harmonic transition-state theory on RPBE//rev-vdW-DF2 predicts that CCCHCHCC(ads) → CCHCHCC(ads) + C(ads) on mixed-terminated (Al/Ni) NiAl(110) has a log10(kf/s⁻¹) at 200 °C of -7.3, a log10(kf/s⁻¹) at 300 °C of -3.8, a log10(kf/s⁻¹) at 400 °C of -1.4 and a log10(k_rev/s⁻¹) at 300 °C, per site at unit coverages of 1.4. harmonic transition-state theory on optB88-vdW//rev-vdW-DF2 predicts that the reaction CH2CH* → CH2C* + H* on Ir(111) (remark: the same calculation in rev-vdW-DF2 missed its lab check on barriers) has a log10(kf/s⁻¹) at 200 °C of 11.2, a log10(kf/s⁻¹) at 300 °C of 11.6, a log10(kf/s⁻¹) at 400 °C of 11.8 and a log10(k_rev/s⁻¹) at 300 °C, per site at unit coverages of 7.1. harmonic transition-state theory on rev-vdW-DF2 gives the dissociation of cyclo[CH(O)CH2CH2CHCHCH]* into chd* and O* on the Mo(110) surface (chd: 1,3-cyclohexadiene) (remark: this method missed its lab check on barriers) a log10(kf/s⁻¹) at 200 °C of 9.9, a log10(kf/s⁻¹) at 300 °C of 10.6, a log10(kf/s⁻¹) at 400 °C of 11.1 and a log10(k_rev/s⁻¹) at 300 °C, per site at unit coverages of -2.0. harmonic transition-state theory on rev-vdW-DF2 predicts that the NiSi(010) surface step SiH3Cl(ad) → SiH3(ad) + Cl(ad) (Ni/Si-terminated, cell edges b < a < c) (remark: this method missed its lab check on barriers) has a log10(kf/s⁻¹) at 200 °C of 10.2, a log10(kf/s⁻¹) at 300 °C of 10.6, a log10(kf/s⁻¹) at 400 °C of 10.9 and a base-10 logarithm of the reactive sticking coefficient at 300 °C of 0.0. harmonic transition-state theory on r2SCAN+rVV10//rev-vdW-DF2 gives the reaction CHCHCH(O)CHCCC* → CCHCH(O)CHCCC* + H* on Ru(10-11) (remark: the same calculation in rev-vdW-DF2 missed its lab check on barriers) a log10(kf/s⁻¹) at 200 °C of 11.4, a log10(kf/s⁻¹) at 300 °C of 11.7, a log10(kf/s⁻¹) at 400 °C of 12.0 and a log10(k_rev/s⁻¹) at 300 °C, per site at unit coverages of 3.5. harmonic transition-state theory on optB88-vdW//rev-vdW-DF2 gives the H2* + O* → OH* + H* step on the Al-terminated (100) facet of RuAl (remark: the same calculation in rev-vdW-DF2 missed its lab check on barriers) a log10(kf/s⁻¹) at 200 °C, per site at unit coverages of 6.5, a log10(kf/s⁻¹) at 300 °C, per site at unit coverages of 7.0, a log10(kf/s⁻¹) at 400 °C, per site at unit coverages of 7.3 and a log10(k_rev/s⁻¹) at 300 °C, per site at unit coverages of 7.7. harmonic transition-state theory on rev-vdW-DF2 gives cyclo[CCCH2CHCHCCH2CH]* → cyclo[CCCH2CHCHCCHCH]* + H* on Rh(111) (remark: this method missed its lab check on barriers) a log10(kf/s⁻¹) at 200 °C of 9.0, a log10(kf/s⁻¹) at 300 °C of 9.7, a log10(kf/s⁻¹) at 400 °C of 10.3 and a log10(k_rev/s⁻¹) at 300 °C, per site at unit coverages of 5.8. harmonic transition-state theory on r2SCAN+rVV10//rev-vdW-DF2 gives cleavage of chlorine from surface-bound SiBr3Cl, with SiBr3 and Cl both staying adsorbed, on Mo3Si(110) terminated by silicon (remark: the same calculation in rev-vdW-DF2 missed its lab check on barriers; DFT didn't follow the whole path) a log10(kf/s⁻¹) at 200 °C of 9.3, a log10(kf/s⁻¹) at 300 °C of 9.9, a log10(kf/s⁻¹) at 400 °C of 10.2, a log10(k_rev/s⁻¹) at 300 °C, per site at unit coverages of -1.3 and a base-10 logarithm of the reactive sticking coefficient at 300 °C of -1.7. harmonic transition-state theory on RPBE//rev-vdW-DF2 gives CH3C(CH3)(O)N(ads) → CH3C(CH3)O(ads) + N(ads) on the Cu(111) surface a log10(kf/s⁻¹) at 200 °C of 8.7, a log10(kf/s⁻¹) at 300 °C of 9.6, a log10(kf/s⁻¹) at 400 °C of 10.3 and a log10(k_rev/s⁻¹) at 300 °C, per site at unit coverages of 9.3. harmonic transition-state theory on RPBE//rev-vdW-DF2 gives the reaction SiH2SiH2* → 2 SiH2* on Si-terminated tetragonal MoSi2(112) a log10(kf/s⁻¹) at 200 °C of 0.1, a log10(kf/s⁻¹) at 300 °C of 2.2, a log10(kf/s⁻¹) at 400 °C of 3.7 and a log10(k_rev/s⁻¹) at 300 °C, per site at unit coverages of 3.2. harmonic transition-state theory on r2SCAN+rVV10//rev-vdW-DF2 predicts that the reaction HCO* → CH* + O* on Si-terminated IrSi(011) (axes b < a < c) (remark: the same calculation in rev-vdW-DF2 missed its lab check on barriers) has a log10(kf/s⁻¹) at 200 °C of -1.9, a log10(kf/s⁻¹) at 300 °C of 0.7, a log10(kf/s⁻¹) at 400 °C of 2.6 and a log10(k_rev/s⁻¹) at 300 °C, per site at unit coverages of 9.5. harmonic transition-state theory on rev-vdW-DF2 gives the reaction Co(Cp)* → Co(cyclo[CCHCHCHCH])* + H* on Co(0001) (remark: this method missed its lab check on barriers) a log10(kf/s⁻¹) at 200 °C of 3.6, a log10(kf/s⁻¹) at 300 °C of 5.3, a log10(kf/s⁻¹) at 400 °C of 6.4 and a log10(k_rev/s⁻¹) at 300 °C, per site at unit coverages of 5.6. harmonic transition-state theory on rev-vdW-DF2 gives the reaction Ni(CH2CHCH2)(Cp)* → Ni(Cp)* + CH2CHCH2* on Si-terminated NiSi2(111) (remark: this method missed its lab check on barriers; DFT didn't follow the whole path) a log10(kf/s⁻¹) at 200 °C of 10.8, a log10(kf/s⁻¹) at 300 °C of 11.3, a log10(kf/s⁻¹) at 400 °C of 11.7, a log10(k_rev/s⁻¹) at 300 °C, per site at unit coverages of 1.2 and a base-10 logarithm of the reactive sticking coefficient at 300 °C of 0.0. harmonic transition-state theory on r2SCAN+rVV10//rev-vdW-DF2 gives the surface reaction PH3* → PH2* + H* on the Ni-terminated δ-Ni2Si(100) surface (axes b < a < c) (remark: the same calculation in rev-vdW-DF2 missed its lab check on barriers) a log10(kf/s⁻¹) at 200 °C of 12.2, a log10(kf/s⁻¹) at 300 °C of 12.2, a log10(kf/s⁻¹) at 400 °C of 12.2, a log10(k_rev/s⁻¹) at 300 °C, per site at unit coverages of 8.4 and a base-10 logarithm of the reactive sticking coefficient at 300 °C of 0.0. harmonic transition-state theory on r2SCAN+rVV10//rev-vdW-DF2 gives the reaction SiBrCl3* → SiCl3* + Br* on Si-terminated C49-TiSi2(021) (axes a < c < b) (remark: the same calculation in rev-vdW-DF2 missed its lab check on barriers; the saddle is mainly another motion than the bond's breaking) a log10(kf/s⁻¹) at 200 °C of 6.1, a log10(kf/s⁻¹) at 300 °C of 7.2, a log10(kf/s⁻¹) at 400 °C of 8.0, a log10(k_rev/s⁻¹) at 300 °C, per site at unit coverages of -5.4 and a base-10 logarithm of the reactive sticking coefficient at 300 °C of -6.3. harmonic transition-state theory on r2SCAN+rVV10//rev-vdW-DF2 gives the decomposition of surface-bound Ta(CH3)Cl to surface-bound TaCl and CH3 on silicon-terminated TaSi2(10-12) (remark: the same calculation in rev-vdW-DF2 missed its lab check on barriers) a log10(kf/s⁻¹) at 200 °C of 6.6, a log10(kf/s⁻¹) at 300 °C of 7.8, a log10(kf/s⁻¹) at 400 °C of 8.6 and a log10(k_rev/s⁻¹) at 300 °C, per site at unit coverages of 2.9. harmonic transition-state theory on r2SCAN+rVV10//rev-vdW-DF2 gives the reaction HCO* → CH* + O* on Al-terminated θ-CuAl2(001) (remark: the same calculation in rev-vdW-DF2 missed its lab check on barriers) a log10(kf/s⁻¹) at 200 °C of 6.0, a log10(kf/s⁻¹) at 300 °C of 7.2, a log10(kf/s⁻¹) at 400 °C of 8.1 and a log10(k_rev/s⁻¹) at 300 °C, per site at unit coverages of -11.6. harmonic transition-state theory on r2SCAN+rVV10//rev-vdW-DF2 gives the reaction MoF2* → MoF* + F* on Mo/N-terminated β-Mo2N(001) (remark: the same calculation in rev-vdW-DF2 missed its lab check on barriers) a log10(kf/s⁻¹) at 200 °C of 5.7, a log10(kf/s⁻¹) at 300 °C of 7.1, a log10(kf/s⁻¹) at 400 °C of 8.1 and a log10(k_rev/s⁻¹) at 300 °C, per site at unit coverages of 8.7. harmonic transition-state theory on optB88-vdW//rev-vdW-DF2 gives the reaction CoCp2* → Co(Cp)* + (Cp)* on Al/Co-terminated CoAl(110) (remark: the same calculation in rev-vdW-DF2 missed its lab check on barriers; the program warned about an electronic state; the saddle has no imaginary mode on a rigid slab; DFT didn't follow the whole path) a log10(kf/s⁻¹) at 200 °C of 2.8, a log10(kf/s⁻¹) at 300 °C of 4.5 and a log10(kf/s⁻¹) at 400 °C of 5.7. harmonic transition-state theory on RPBE//rev-vdW-DF2 gives the decomposition of surface-bound SiI2CH3 to surface-bound CH3 and SiI2 on silicon-terminated NbSi2(10-12) a log10(kf/s⁻¹) at 200 °C of 0.7, a log10(kf/s⁻¹) at 300 °C of 2.8 and a log10(kf/s⁻¹) at 400 °C of 4.2. harmonic transition-state theory on rev-vdW-DF2 predicts that cleavage of hydrogen from surface-bound SiH2N(CH3)2, with SiHN(CH3)2 and H both staying adsorbed, on Mo5Si3(110) terminated by silicon (remark: this method missed its lab check on barriers; the barrier may be too low, as DFT didn't follow the whole path) has a log10(kf/s⁻¹) at 200 °C of 6.0, a log10(kf/s⁻¹) at 300 °C of 7.3, a log10(kf/s⁻¹) at 400 °C of 8.2 and a log10(k_rev/s⁻¹) at 300 °C, per site at unit coverages of 5.4. harmonic transition-state theory on r2SCAN+rVV10//rev-vdW-DF2 predicts that the reaction cyclo[CCHCHCHCH]* → cyclo[CCHCCHCH]* + H* on N-terminated ε-TaN(10-11) (remark: the same calculation in rev-vdW-DF2 missed its lab check on barriers) has a log10(kf/s⁻¹) at 200 °C of -4.7, a log10(kf/s⁻¹) at 300 °C of -1.6, a log10(kf/s⁻¹) at 400 °C of 0.5 and a log10(k_rev/s⁻¹) at 300 °C, per site at unit coverages of -0.8.